Relaxed structures from a DFT study of interstitial H at the Σ3 (111)[1-10] symmetric tilt grain boundary in diamond-cubic Si

They can include metastable forms and reference structures, such as a clean host or a free molecule. Learned potentials proposed many of the starting structures, and made any amorphous part.

A periodic cell (HSi216, charge +1), relaxed in r2SCAN:
217
Lattice="16.3327 0 0 0 16.3327 0 0 0 16.3327" pbc="T T T"
Si 4.048 1.485 1.169
Si 9.487 1.484 1.166
Si 14.936 1.484 1.169
Si 1.323 4.207 1.166
Si 6.764 4.208 1.163
Si 12.211 4.208 1.166
Si 4.044 6.928 1.166
Si 9.486 6.931 1.162
Si 14.934 6.927 1.167
Si 1.324 9.649 1.168
Si 12.209 9.647 1.169
Si 6.766 9.65 1.166
Si 4.046 12.371 1.168
Si 9.488 12.372 1.166
Si 14.935 12.367 1.172
Si 1.328 15.092 1.172
Si 6.768 15.093 1.167
Si 12.211 15.092 1.169
Si 5.403 0.121 2.525
Si 10.848 0.122 2.525
Si 16.297 0.122 2.528
Si 2.683 2.845 2.526
Si 8.123 2.847 2.522
Si 13.573 2.847 2.525
Si 5.404 5.568 2.526
Si 10.848 5.572 2.521
Si 16.296 5.567 2.527
Si 2.684 8.288 2.528
Si 8.127 8.29 2.526
Si 13.574 8.292 2.524
Si 5.406 11.01 2.528
Si 10.849 11.012 2.526
Si 16.297 11.008 2.531
Si 2.687 13.73 2.531
Si 8.128 13.732 2.527
Si 13.573 13.731 2.528
Si 1.324 1.483 3.888
Si 6.756 1.489 3.878
Si 12.209 1.486 3.881
Si 4.041 4.208 3.886
Si 9.481 4.214 3.878
Si 14.934 4.206 3.886
Si 1.322 6.928 3.888
Si 6.764 6.931 3.885
Si 12.206 6.939 3.877
Si 14.934 9.649 3.889
Si 4.044 9.65 3.888
Si 9.486 9.654 3.886
Si 1.324 12.37 3.89
Si 6.766 12.373 3.888
Si 12.212 12.371 3.887
Si 4.046 15.093 3.89
Si 9.489 15.094 3.886
Si 14.936 15.092 3.885
Si 2.685 0.123 5.248
Si 8.107 0.118 5.229
Si 13.571 0.124 5.236
Si 5.4 2.847 5.245
Si 16.297 2.847 5.248
Si 10.843 2.851 5.232
Si 2.682 5.568 5.248
Si 8.124 5.571 5.245
Si 13.576 5.588 5.229
Si 5.404 8.29 5.248
Si 10.848 8.295 5.245
Si 16.296 8.289 5.249
Si 2.684 11.01 5.25
Si 8.126 11.013 5.248
Si 13.572 11.01 5.248
Si 5.406 13.732 5.249
Si 10.848 13.73 5.248
Si 16.294 13.733 5.249
Si 4.045 1.484 6.608
Si 9.451 1.502 6.573
Si 14.934 1.475 6.599
Si 1.324 4.206 6.61
Si 6.756 4.213 6.603
Si 12.193 4.244 6.572
Si 4.041 6.931 6.608
Si 9.481 6.939 6.603
Si 14.934 6.93 6.61
Si 1.323 9.65 6.609
Si 6.764 9.654 6.608
Si 12.211 9.65 6.608
Si 4.045 12.372 6.609
Si 9.489 12.371 6.61
Si 14.935 12.37 6.608
Si 1.324 15.092 6.608
Si 6.764 15.094 6.61
Si 12.22 15.094 6.599
Si 10.788 0.099 7.909
Si 13.596 2.907 7.909
Si 5.403 0.122 7.969
Si 16.306 0.132 7.971
Si 2.688 2.847 7.969
Si 8.11 2.851 7.965
Si 5.4 5.572 7.97
Si 10.843 5.585 7.965
Si 16.297 5.569 7.97
Si 2.683 8.29 7.971
Si 8.123 8.295 7.97
Si 13.573 8.291 7.969
Si 5.405 11.012 7.971
Si 10.848 11.007 7.969
Si 16.295 11.009 7.971
Si 2.686 13.733 7.971
Si 8.126 13.73 7.97
Si 13.563 13.722 7.971
Si 11.977 1.718 9.098
Si 1.336 1.482 9.334
Si 6.759 1.486 9.33
Si 4.045 4.208 9.332
Si 9.451 4.244 9.315
Si 14.934 4.217 9.342
Si 1.324 6.929 9.333
Si 6.756 6.939 9.328
Si 12.209 6.936 9.33
Si 4.048 9.647 9.331
Si 14.936 9.647 9.332
Si 9.487 9.65 9.332
Si 1.343 12.351 9.329
Si 6.766 12.371 9.333
Si 12.212 12.359 9.334
Si 14.995 15.032 9.309
Si 4.047 15.092 9.332
Si 9.478 15.094 9.342
H 12.89 0.805 10.017
Si 2.691 0.12 10.697
Si 8.115 0.124 10.692
Si 5.403 2.847 10.694
Si 16.305 2.845 10.685
Si 10.788 2.907 10.717
Si 2.684 5.568 10.693
Si 8.107 5.588 10.698
Si 13.571 5.58 10.692
Si 5.403 8.292 10.695
Si 10.848 8.291 10.694
Si 16.297 8.289 10.694
Si 2.695 11 10.699
Si 8.127 11.01 10.693
Si 13.575 11.003 10.696
Si -0.001 13.695 10.712
Si 5.406 13.731 10.694
Si 10.85 13.722 10.685
Si 13.806 16.22 10.929
Si 4.047 1.484 12.057
Si 9.478 1.475 12.055
Si 14.996 1.507 12.117
Si 1.324 4.208 12.057
Si 6.764 4.206 12.055
Si 12.22 4.217 12.055
Si 4.046 6.927 12.056
Si 9.489 6.93 12.055
Si 14.936 6.932 12.057
Si 1.328 9.644 12.057
Si 6.768 9.649 12.056
Si 12.211 9.647 12.057
Si 4.051 12.367 12.057
Si 9.486 12.37 12.057
Si 14.94 12.354 12.061
Si 12.188 15.031 12.118
Si 1.34 15.088 12.062
Si 6.763 15.092 12.057
Si 5.406 0.122 13.418
Si 10.85 0.132 13.427
Si 2.686 2.845 13.416
Si 8.126 2.846 13.418
Si 13.563 2.845 13.427
Si 5.406 5.567 13.417
Si 10.848 5.569 13.419
Si 16.294 5.568 13.416
Si 2.687 8.285 13.419
Si 8.128 8.289 13.417
Si 13.573 8.289 13.418
Si 5.41 11.008 13.418
Si 10.85 11.008 13.416
Si 16.302 11 13.423
Si 2.695 13.725 13.424
Si 8.127 13.733 13.416
Si 0 0.105 13.454
Si 13.591 13.695 13.454
Si 1.344 1.487 14.798
Si 6.766 1.483 14.778
Si 12.213 1.482 14.79
Si 4.045 4.207 14.777
Si 9.489 4.206 14.778
Si 14.935 4.208 14.778
Si 1.324 6.926 14.778
Si 6.766 6.928 14.776
Si 12.212 6.929 14.778
Si 4.046 9.648 14.778
Si 9.488 9.65 14.777
Si 14.935 9.644 14.781
Si 1.327 12.368 14.781
Si 6.769 12.37 14.778
Si 12.207 12.351 14.798
Si 4.051 15.092 14.782
Si 9.486 15.092 14.779
Si 14.94 15.088 14.795
Si 2.695 0.117 16.149
Si 8.127 0.123 16.139
Si 13.575 0.12 16.146
Si 5.405 2.845 16.137
Si 10.848 2.847 16.142
Si 16.295 2.845 16.14
Si 2.684 5.566 16.139
Si 8.126 5.568 16.136
Si 13.572 5.568 16.139
Si 5.406 8.288 16.139
Si 10.849 8.29 16.137
Si 16.297 8.285 16.141
Si 2.687 11.008 16.141
Si 8.129 11.01 16.139
Si 13.578 11 16.149
Si 5.41 13.73 16.141
Si 10.85 13.733 16.14
Si 16.302 13.726 16.149

A periodic cell (HSi216, charge +1), relaxed in r2SCAN:
217
Lattice="16.3327 0 0 0 16.3327 0 0 0 16.3327" pbc="T T T"
Si 13.613 -0.001 0
Si 10.89 2.72 -0.001
Si 8.174 5.445 0
Si 13.605 5.436 0.002
Si 0.014 8.179 0.002
Si 5.452 8.17 0
Si 10.892 8.167 0.002
Si 2.73 10.893 -0.001
Si 8.173 10.888 0.001
Si 13.616 10.892 0.002
Si 0.005 13.609 0
Si 5.455 13.606 0
Si 10.895 13.61 0.001
Si 8.178 16.329 0
Si 1.601 3.849 1.129
Si 4.126 1.324 1.345
Si 14.915 6.869 1.34
Si 9.533 1.359 1.363
Si 14.977 1.351 1.372
Si 6.819 4.081 1.36
Si 12.242 4.085 1.364
Si 4.1 6.806 1.372
Si 9.53 6.808 1.363
Si 1.366 9.541 1.364
Si 6.812 9.529 1.364
Si 12.234 9.549 1.359
Si 4.091 12.25 1.363
Si 9.53 12.253 1.361
Si 14.975 12.253 1.363
Si 1.369 14.965 1.36
Si 6.822 14.962 1.358
Si 12.254 14.972 1.364
H 0.677 4.76 2.039
Si 10.893 0 2.724
Si 2.79 2.661 2.748
Si 8.174 2.72 2.724
Si 13.605 2.723 2.715
Si 5.463 5.444 2.723
Si 10.886 5.448 2.727
Si 2.728 8.179 2.715
Si 8.172 8.169 2.724
Si 13.578 8.205 2.742
Si 0.003 10.897 2.727
Si 5.451 10.89 2.724
Si 10.883 10.9 2.729
Si 2.73 13.609 2.724
Si 8.175 13.609 2.726
Si 13.614 13.611 2.724
Si 0.007 16.32 2.723
Si 5.47 16.313 2.728
Si 16.104 5.679 2.959
Si 1.357 1.351 4.086
Si 6.813 1.361 4.085
Si 12.254 1.359 4.087
Si 4.1 4.093 4.086
Si 9.53 4.084 4.088
Si 14.915 4.061 4.148
Si 6.815 6.809 4.088
Si 12.237 6.813 4.092
Si 1.391 6.868 4.147
Si 4.092 9.53 4.087
Si 9.527 9.533 4.087
Si 14.971 9.546 4.092
Si 1.367 12.253 4.088
Si 6.81 12.251 4.086
Si 12.25 12.256 4.087
Si 4.089 14.97 4.085
Si 9.532 14.973 4.086
Si 14.975 14.968 4.088
Si 2.729 -0.001 5.449
Si 8.172 0 5.448
Si 13.616 0 5.446
Si 5.452 2.721 5.449
Si 10.892 2.723 5.447
Si 8.172 5.445 5.449
Si 5.451 8.167 5.447
Si 2.728 10.892 5.447
Si 8.168 10.892 5.449
Si 0.005 13.611 5.449
Si 5.45 13.611 5.448
Si 10.891 13.615 5.449
Si 0.014 2.723 5.458
Si 2.728 5.436 5.458
Si 13.578 5.463 5.485
Si 10.883 8.175 5.454
Si 16.321 8.204 5.484
Si 13.609 10.9 5.454
Si 4.089 1.362 6.808
Si 9.533 1.36 6.807
Si 14.975 1.359 6.809
Si 1.365 4.085 6.821
Si 6.812 4.085 6.809
Si 12.234 4.08 6.828
Si 4.092 6.808 6.809
Si 9.527 6.808 6.812
Si 14.971 6.813 6.825
Si 1.37 9.549 6.828
Si 6.809 9.53 6.809
Si 12.251 9.532 6.811
Si 4.09 12.25 6.808
Si 9.531 12.252 6.809
Si 14.975 12.256 6.812
Si 1.366 14.972 6.809
Si 6.812 14.972 6.807
Si 12.254 14.974 6.809
Si 0.006 0 8.169
Si 5.451 -0.001 8.167
Si 10.893 0.001 8.169
Si 2.73 2.72 8.172
Si 8.173 2.722 8.167
Si 13.616 2.723 8.171
Si 0.003 5.448 8.176
Si 5.451 5.444 8.169
Si 10.883 5.45 8.179
Si 2.728 8.167 8.171
Si 8.168 8.17 8.171
Si 13.608 8.175 8.179
Si 0.001 10.9 8.179
Si 5.449 10.89 8.169
Si 10.891 10.892 8.171
Si 2.728 13.61 8.167
Si 8.171 13.612 8.169
Si 13.614 13.615 8.171
Si 1.367 1.359 9.529
Si 6.814 1.359 9.526
Si 12.255 1.36 9.53
Si 4.091 4.084 9.529
Si 9.53 4.082 9.533
Si 14.975 4.084 9.532
Si 1.367 6.808 9.532
Si 6.81 6.807 9.531
Si 12.25 6.808 9.535
Si 4.09 9.528 9.53
Si 9.531 9.529 9.531
Si 14.975 9.533 9.535
Si 6.812 12.25 9.529
Si 1.368 12.253 9.532
Si 12.254 12.252 9.531
Si 4.091 14.97 9.526
Si 9.533 14.972 9.529
Si 14.976 14.973 9.53
Si 8.173 -0.001 10.889
Si 13.615 0.001 10.89
Si 0.005 2.721 10.888
Si 5.455 2.721 10.885
Si 10.895 2.722 10.89
Si 2.73 5.445 10.888
Si 8.175 5.447 10.888
Si 13.614 5.445 10.891
Si 0.005 8.169 10.891
Si 5.45 8.168 10.89
Si 10.891 8.17 10.894
Si 2.728 10.888 10.889
Si 8.171 10.89 10.891
Si 13.614 10.892 10.894
Si 0.004 13.608 10.887
Si 5.451 13.61 10.889
Si 10.893 13.612 10.891
Si 2.73 16.329 10.885
Si 4.096 1.354 12.241
Si 9.537 1.359 12.249
Si 14.977 1.362 12.249
Si 1.369 4.081 12.244
Si 6.822 4.079 12.241
Si 4.089 6.806 12.249
Si 14.975 6.809 12.248
Si 4.091 12.247 12.249
Si 1.372 14.961 12.241
Si 6.814 14.969 12.249
Si 12.254 4.085 12.251
Si 9.532 6.807 12.253
Si 1.366 9.529 12.251
Si 6.812 9.528 12.251
Si 12.254 9.53 12.253
Si 9.533 12.25 12.251
Si 14.976 12.251 12.253
Si 12.255 14.972 12.251
Si 10.896 -0.001 13.611
Si 2.734 2.716 13.595
Si 8.178 2.721 13.608
Si 13.613 2.721 13.611
Si 0.007 5.444 13.6
Si 5.47 5.449 13.592
Si 10.893 5.444 13.611
Si 2.729 8.17 13.611
Si 8.172 8.168 13.612
Si 13.616 8.167 13.612
Si 0.006 10.89 13.611
Si 5.451 10.888 13.611
Si 10.893 10.89 13.613
Si 2.73 13.606 13.608
Si 8.173 13.61 13.611
Si 13.615 13.611 13.613
Si 0.001 16.312 13.591
Si 5.454 16.33 13.609
Si 1.384 1.323 14.935
Si 4.126 4.066 14.936
Si 6.821 1.354 14.966
Si 12.254 1.362 14.974
Si 9.533 4.084 14.971
Si 14.977 4.093 14.963
Si 1.357 6.806 14.963
Si 6.813 6.806 14.973
Si 12.254 6.808 14.971
Si 4.089 9.529 14.974
Si 9.533 9.528 14.972
Si 14.975 9.53 14.971
Si 6.814 12.247 14.971
Si 1.367 12.25 14.971
Si 12.255 12.25 14.972
Si 4.096 14.962 14.966
Si 9.537 14.97 14.971
Si 14.977 14.97 14.973
Si 5.467 2.716 16.328
Si 16.315 2.66 16.272
Si 2.79 5.469 16.273
Si 2.734 16.316 16.328

A periodic cell (HSi216, charge +1), relaxed in r2SCAN:
217
Lattice="16.3327 0 0 0 16.3327 0 0 0 16.3327" pbc="T T T"
Si 11.044 2.738 0.002
Si 8.236 5.545 0.002
Si 4.205 1.431 1.309
Si 9.642 1.401 1.339
Si 15.105 1.439 1.301
Si 6.9 4.143 1.339
Si 1.493 4.161 1.303
Si 12.382 4.17 1.312
Si 4.213 6.883 1.301
Si 9.669 6.883 1.312
Si 15.106 6.885 1.304
Si 1.493 9.605 1.302
Si 6.938 9.606 1.301
Si 12.384 9.607 1.304
Si 4.213 12.324 1.304
Si 9.659 12.327 1.303
Si 15.104 12.327 1.302
Si 1.49 15.047 1.304
Si 6.93 15.039 1.309
Si 12.382 15.047 1.301
Si 0.131 0.076 2.664
Si 5.573 0.074 2.666
Si 11.025 0.057 2.683
Si 2.849 2.798 2.667
Si 8.292 2.793 2.68
Si 13.746 2.798 2.664
Si 0.133 5.521 2.663
Si 5.556 5.526 2.683
Si 11.02 5.521 2.675
Si 2.854 8.245 2.662
Si 8.297 8.247 2.664
Si 13.743 8.244 2.663
Si 0.133 10.967 2.661
Si 5.575 10.965 2.664
Si 11.02 10.967 2.663
Si 2.853 13.687 2.663
Si 8.297 13.683 2.667
Si 13.744 13.688 2.662
Si 1.49 1.436 4.026
Si 6.93 1.431 4.034
Si 12.382 1.438 4.026
Si 4.205 4.156 4.034
Si 9.657 4.158 4.031
Si 15.105 4.161 4.024
Si 1.494 6.884 4.022
Si 6.937 6.883 4.026
Si 12.385 6.886 4.027
Si 4.215 9.605 4.024
Si 9.66 9.606 4.024
Si 15.106 9.607 4.021
Si 1.493 12.327 4.024
Si 6.935 12.324 4.026
Si 12.383 12.328 4.022
Si 4.213 15.046 4.026
Si 9.655 15.039 4.034
Si 15.104 15.049 4.024
Si 2.853 0.076 5.386
Si 8.297 0.073 5.39
Si 13.744 0.078 5.384
Si 0.131 2.799 5.385
Si 5.572 2.798 5.39
Si 11.021 2.798 5.387
Si 2.852 5.524 5.387
Si 8.296 5.522 5.387
Si 13.745 5.522 5.384
Si 0.135 8.247 5.38
Si 5.577 8.245 5.384
Si 11.021 8.246 5.384
Si 2.855 10.967 5.384
Si 8.298 10.965 5.385
Si 13.746 10.969 5.38
Si 0.133 13.689 5.384
Si 5.575 13.687 5.386
Si 11.023 13.685 5.387
Si 4.213 1.436 6.749
Si 9.659 1.436 6.745
Si 15.104 1.437 6.745
Si 1.496 4.159 6.742
Si 6.935 4.161 6.745
Si 12.384 4.16 6.743
Si 4.217 6.884 6.744
Si 9.659 6.885 6.743
Si 15.109 6.885 6.739
Si 1.495 9.606 6.744
Si 6.936 9.605 6.745
Si 12.384 9.61 6.739
Si 4.215 12.327 6.746
Si 9.658 12.33 6.742
Si 15.105 12.329 6.744
Si 1.493 15.049 6.746
Si 6.935 15.047 6.749
Si 12.383 15.05 6.744
Si 0.133 0.078 8.105
Si 5.575 0.076 8.108
Si 11.02 0.077 8.105
Si 2.853 2.799 8.107
Si 8.296 2.797 8.102
Si 13.743 2.8 8.104
Si 0.143 5.527 8.095
Si 5.575 5.521 8.105
Si 11.024 5.525 8.099
Si 2.858 8.247 8.103
Si 8.299 8.244 8.104
Si 13.751 8.252 8.095
Si 0.135 10.969 8.103
Si 5.577 10.967 8.105
Si 11.026 10.977 8.095
Si 2.855 13.689 8.105
Si 8.298 13.687 8.107
Si 13.746 13.692 8.103
Si 15.125 4.157 9.447
Si 12.389 6.89 9.45
Si 9.656 9.626 9.447
Si 1.493 1.437 9.467
Si 6.938 1.439 9.466
Si 12.384 1.436 9.466
Si 4.215 4.161 9.466
Si 9.661 4.162 9.454
Si 1.499 6.885 9.463
Si 6.935 6.885 9.466
Si 4.217 9.607 9.466
Si 15.108 9.609 9.463
Si 1.495 12.329 9.466
Si 6.936 12.327 9.467
Si 12.384 12.333 9.463
Si 4.215 15.049 9.468
Si 9.66 15.049 9.466
Si 15.106 15.051 9.466
Si 2.854 0.078 10.827
Si 8.297 0.076 10.825
Si 13.743 0.077 10.828
Si 0.135 2.8 10.828
Si 5.575 2.798 10.825
Si 11.012 2.8 10.817
Si 2.855 5.522 10.826
Si 8.299 5.513 10.817
Si 13.781 5.54 10.79
Si 5.576 8.244 10.828
Si 0.143 8.252 10.821
Si 11.039 8.282 10.79
Si 2.858 10.969 10.826
Si 8.299 10.969 10.828
Si 13.751 10.977 10.821
Si 0.135 13.692 10.826
Si 5.576 13.688 10.827
Si 11.021 13.689 10.826
Si 12.444 4.137 12.127
Si 9.636 6.945 12.127
Si 4.213 1.438 12.189
Si 9.669 1.427 12.189
Si 15.106 1.436 12.188
Si 1.496 4.161 12.187
Si 6.926 4.17 12.189
Si 4.212 6.886 12.187
Si 15.122 6.89 12.183
Si 1.499 9.61 12.187
Si 6.935 9.607 12.188
Si 12.389 9.623 12.183
Si 4.217 12.328 12.189
Si 9.659 12.33 12.187
Si 15.109 12.333 12.187
Si 6.937 15.047 12.189
Si 12.384 15.045 12.187
Si 1.494 15.05 12.189
Si 11.255 5.756 13.316
Si 5.556 0.057 13.546
Si 8.236 2.737 13.527
Si 0.14 5.525 13.548
Si 13.781 8.282 13.533
Si 0.143 10.977 13.546
Si 11.024 10.974 13.548
Si 2.852 13.685 13.549
Si 0.133 0.077 13.551
Si 11.02 0.065 13.552
Si 2.852 2.798 13.55
Si 13.754 2.8 13.559
Si 5.564 5.521 13.552
Si 2.855 8.246 13.55
Si 8.299 8.255 13.559
Si 5.575 10.967 13.551
Si 8.296 13.686 13.55
Si 13.745 13.689 13.55
H 10.34 4.842 14.231
Si 1.493 1.436 14.912
Si 6.9 1.401 14.929
Si 12.382 1.427 14.902
Si 4.208 4.158 14.914
Si 15.117 4.162 14.91
Si 1.496 6.885 14.912
Si 6.926 6.883 14.902
Si 12.444 6.945 14.935
Si 4.215 9.606 14.911
Si 9.661 9.618 14.91
Si 15.125 9.626 14.915
Si 1.496 12.33 14.913
Si 6.935 12.327 14.912
Si 12.384 12.33 14.912
Si 4.205 15.039 14.916
Si 9.657 15.042 14.914
Si 15.105 15.049 14.911
Si 9.425 3.926 15.146
Si 2.849 0.073 16.275
Si 8.292 0.06 16.279
Si 13.746 0.076 16.274
Si 0.136 2.797 16.275
Si 5.559 2.793 16.279
Si 2.852 5.522 16.275
Si 13.754 5.513 16.273
Si 0.135 8.244 16.273
Si 5.575 8.247 16.274
Si 11.012 8.255 16.273
Si 2.853 10.965 16.273
Si 8.296 10.97 16.275
Si 13.743 10.969 16.273
Si 0.131 13.687 16.273
Si 5.572 13.683 16.275
Si 11.021 13.686 16.275

A periodic cell (HSi216, charge +1), relaxed in r2SCAN:
217
Lattice="16.3327 0 0 0 16.3327 0 0 0 16.3327" pbc="T T T"
Si 8.173 0 0.002
Si 13.616 -0.002 0
Si 5.449 2.719 0
Si 10.894 2.72 0.001
Si 2.725 5.443 0
Si 8.174 5.443 0.003
Si 13.619 5.442 0.004
Si 0.006 8.166 0.001
Si 5.449 8.168 0.003
Si 10.899 8.168 0.006
Si 2.726 10.888 0.001
Si 8.174 10.893 0.007
Si 13.618 10.889 0.002
Si 0.005 13.609 0
Si 5.448 13.613 0.003
Si 10.895 13.611 0.002
Si 4.087 1.355 1.356
Si 9.534 1.36 1.362
Si 14.976 1.359 1.36
Si 1.362 4.08 1.356
Si 6.811 4.08 1.359
Si 12.254 4.082 1.361
Si 4.086 6.805 1.359
Si 9.535 6.805 1.362
Si 14.974 6.806 1.359
Si 1.366 9.528 1.361
Si 6.811 9.529 1.362
Si 12.258 9.529 1.365
Si 4.088 12.248 1.361
Si 14.978 12.249 1.362
Si 9.536 12.252 1.365
Si 1.365 14.969 1.36
Si 6.812 14.968 1.359
Si 12.256 14.971 1.362
Si 10.893 -0.002 2.722
Si 2.72 2.714 2.712
Si 8.172 2.721 2.72
Si 13.612 2.719 2.72
Si 5.447 5.441 2.715
Si 10.895 5.444 2.722
Si 16.327 5.439 2.712
Si 2.727 8.166 2.72
Si 8.175 8.168 2.719
Si 13.617 8.166 2.724
Si 0.005 10.887 2.722
Si 5.45 10.889 2.722
Si 10.896 10.889 2.724
Si 2.725 13.606 2.72
Si 8.173 13.611 2.724
Si 13.616 13.609 2.722
Si 0.002 16.329 2.72
Si 5.445 16.321 2.712
Si 6.815 1.339 4.063
Si 1.363 1.356 4.08
Si 12.253 1.359 4.082
Si 4.082 4.075 4.066
Si 9.536 4.081 4.082
Si 14.971 4.08 4.079
Si 1.346 6.808 4.063
Si 6.81 6.803 4.071
Si 12.256 6.804 4.083
Si 4.087 9.529 4.082
Si 9.533 9.527 4.083
Si 14.977 9.528 4.084
Si 1.365 12.247 4.082
Si 6.81 12.25 4.083
Si 12.256 12.249 4.085
Si 4.087 14.965 4.079
Si 9.534 14.971 4.084
Si 14.976 14.969 4.083
Si 5.432 2.684 5.407
Si 10.895 2.721 5.445
Si 16.327 2.713 5.437
Si 2.689 5.425 5.407
Si 13.616 5.443 5.442
Si 8.172 5.453 5.434
Si 0.003 8.166 5.444
Si 5.459 8.166 5.434
Si 10.896 8.167 5.442
Si 2.727 10.889 5.445
Si 8.174 10.889 5.442
Si 13.616 10.888 5.444
Si 0.003 13.606 5.442
Si 5.449 13.61 5.442
Si 10.894 13.61 5.444
Si 2.72 16.321 5.437
Si 8.172 16.329 5.445
Si 13.613 16.329 5.442
Si 6.834 4.021 6.744
Si 4.026 6.828 6.743
Si 4.082 1.343 6.799
Si 9.536 1.359 6.804
Si 14.971 1.355 6.804
Si 1.349 4.075 6.799
Si 12.259 4.08 6.803
Si 9.544 6.796 6.806
Si 14.975 6.805 6.804
Si 1.365 9.529 6.804
Si 6.802 9.538 6.806
Si 12.258 9.527 6.806
Si 14.976 12.248 6.805
Si 4.086 12.253 6.803
Si 9.533 12.251 6.806
Si 1.362 14.965 6.804
Si 6.811 14.968 6.804
Si 12.254 14.97 6.805
Si 5.215 5.21 7.933
Si 2.69 2.683 8.149
Si 8.235 8.228 8.144
Si 10.895 -0.002 8.168
Si 8.172 2.71 8.176
Si 13.616 2.719 8.167
Si 10.907 5.444 8.168
Si 16.331 5.441 8.164
Si 2.716 8.166 8.176
Si 13.619 8.168 8.167
Si 0.005 10.889 8.168
Si 5.451 10.901 8.168
Si 10.915 10.909 8.163
Si 2.725 13.61 8.167
Si 8.174 13.612 8.167
Si 13.619 13.613 8.165
Si 5.447 16.324 8.164
Si 16.327 16.321 8.162
H 6.13 6.126 8.847
Si 1.346 1.339 9.532
Si 6.81 1.347 9.527
Si 12.256 1.359 9.528
Si 9.544 4.082 9.519
Si 14.975 4.08 9.528
Si 1.354 6.803 9.527
Si 12.263 6.807 9.531
Si 4.089 9.538 9.519
Si 14.977 9.529 9.528
Si 9.571 9.565 9.546
Si 1.365 12.249 9.528
Si 6.814 12.256 9.531
Si 12.266 12.26 9.533
Si 4.086 14.968 9.528
Si 9.535 14.971 9.528
Si 14.974 14.968 9.53
Si 4.026 4.02 9.552
Si 7.046 7.039 9.764
Si 13.617 0 10.89
Si 0.003 2.721 10.889
Si 5.459 2.71 10.889
Si 10.896 2.718 10.891
Si 13.619 5.443 10.892
Si 2.716 5.453 10.889
Si 0.002 8.168 10.892
Si 10.911 8.172 10.896
Si 2.725 10.889 10.891
Si 8.179 10.905 10.896
Si 13.622 10.892 10.891
Si 0.007 13.611 10.89
Si 5.45 13.612 10.891
Si 10.899 13.616 10.891
Si 2.727 16.329 10.889
Si 8.175 16.328 10.892
Si 8.235 5.419 10.952
Si 5.427 8.228 10.952
Si 4.087 1.358 12.253
Si 9.533 1.359 12.251
Si 14.977 1.36 12.252
Si 1.365 4.08 12.253
Si 6.802 4.082 12.261
Si 12.258 4.082 12.251
Si 4.089 6.795 12.262
Si 9.571 6.822 12.288
Si 14.978 6.805 12.253
Si 1.366 9.527 12.25
Si 12.266 9.534 12.258
Si 6.829 9.565 12.288
Si 4.089 12.251 12.25
Si 9.541 12.26 12.258
Si 14.981 12.251 12.253
Si 1.366 14.97 12.252
Si 6.811 14.971 12.253
Si 12.258 14.974 12.253
Si 5.45 -0.002 13.612
Si 10.896 0.001 13.613
Si 2.728 2.721 13.612
Si 8.174 2.719 13.613
Si 13.616 2.72 13.611
Si 0.005 5.444 13.612
Si 5.451 5.444 13.624
Si 10.915 5.44 13.632
Si 2.725 8.167 13.613
Si 8.179 8.172 13.629
Si 13.622 8.168 13.616
Si 0.007 10.889 13.613
Si 5.446 10.908 13.632
Si 10.898 10.892 13.615
Si 2.727 13.61 13.611
Si 8.174 13.616 13.616
Si 13.618 13.611 13.612
Si 0.005 16.331 13.611
Si 1.365 1.358 14.971
Si 6.81 1.359 14.973
Si 12.256 1.361 14.973
Si 4.086 4.08 14.976
Si 9.533 4.082 14.975
Si 14.976 4.082 14.971
Si 1.365 6.804 14.973
Si 6.814 6.807 14.98
Si 12.266 6.81 14.983
Si 4.088 9.527 14.975
Si 9.541 9.534 14.983
Si 14.981 9.529 14.975
Si 1.367 12.249 14.973
Si 6.816 12.259 14.983
Si 12.258 12.252 14.975
Si 4.088 14.97 14.971
Si 9.536 14.975 14.975
Si 14.978 14.971 14.973
Si 0.003 2.719 16.33
Si 2.725 16.329 16.33
